Computed values

Formula  Case  Functional  Result
gas-phase reaction Hf(CH3O)(MeCp)2(CH3) + SiH3NHSiH3 → Hf(N(SiH3)2)(CH3O)(MeCp)(CH3) + MeCpH  second reactant: a molecular model of an imide bridge; surface modeled: silicon nitride; MeCpH: 1-methylcyclopentadiene  ωB97X-D3(BJ)  Hf-N distance (new bond in the first product) 2.07 Å; Hf-N Mayer bond order (new bond in the first product) 0.86; Hirshfeld charge on the Hf in the first product 0.67 e; H-C distance (new bond in the second product) 1.11 Å; H-C Mayer bond order (new bond in the second product) 0.92
intermediate in the aqueous cleavage of the Hf-N bond of Hf(OH)3-NHHf(OH)3 (a cluster model of the oxidised surface of a nitride of Hf) by HF2⁻  3 further explicit waters, etchant at 1 mol/L, a path on which the metal first binds the new group; at this point: with the bond whole and a new group other than water on the metal  B3LYP-D4/C-PCM  Hf-N distance (bond to the leaving group) 2.268 Å; Hf-F distance (new bond) 2.031 Å; angle between the new bond and the bond to the leaving group 168 degrees
the first transition state in the aqueous cleavage of the Hf-N bond of Hf(NH2)3-NHHf(NH2)3 (a cluster model of a nitrogen-rich nitride of Hf) by HF2⁻  3 further explicit waters, etchant at 1 mol/L, a path on which the metal first binds the new group; at this point: Hf-F forms  B3LYP-D4/C-PCM  Hf-N distance (bond to the leaving group) 2.258 Å; magnitude of the imaginary frequency 71 cm-1; Hf-F distance (forming bond) 3.287 Å; angle between the forming bond and the bond to the leaving group 88 degrees
the third intermediate in the aqueous cleavage of the Hf-N bond of Hf(NH2)3-NHHf(NH2)3 (a cluster model of a nitrogen-rich nitride of Hf) by HF2⁻  3 further explicit waters, etchant at 1 mol/L, a path on which the metal first binds the new group; at this point: with the bond whole and a new group other than water on the metal  B3LYP-D4/C-PCM  Hf-N distance (bond to the leaving group) 2.313 Å
gaseous Hf(N(CH3)2)4  -  PBE0-D3(BJ)  Hf-N distance (centre to ligand) 2.036 Å; intrinsic atomic orbital charge on the central Hf 1.38 e; Bader charge on the central Hf 2.45 e
gaseous Hf(NMe2)3(OMe)  name: tris(dimethylamido)(methoxo)hafnium  ωB97X-D3(BJ)  Hf-N distance (center to ligand) 2.042 Å; Hf-O distance 1.950 Å; smallest N-Hf-N angle 107 degrees; largest N-Hf-N angle 108 degrees; N-Hf-O angle 111 degrees